* α-cristobalite SiO2(101) with 4.9 single silanols per nm², etch step (*O)3SiF + H2O(g) + H2O(g) → (*O)2SiF(OH) + *OH + H2O(g) (H2O breaking the Si-O back bond, with a second H2O as the proton's relay), 1.63 nm² cell: HSE06-D3(BJ)//r2SCAN+rVV10 with a CCSD(T) cluster correction (remark: not checked against measurements; a better way to the gas may need less) desorption energy of the gaseous product 0.38 eV
* chlorine-passivated Si(100)-2×1 surface with one chlorine atom on each dimer atom, etch step (*Si)2(*SiCl)SiCl → the surface without it + SiCl2(g) (SiCl2 leaving, with its neighbour's Cl; biaxially strained by -2%), 1.14 nm² slab model: rev-vdW-DF2//r2SCAN+rVV10 (remark: r2SCAN+rVV10 missed its lab check on desorption; for the first to leave a perfect terrace; the product is barely a minimum) desorption energy of the gaseous product 0.52 eV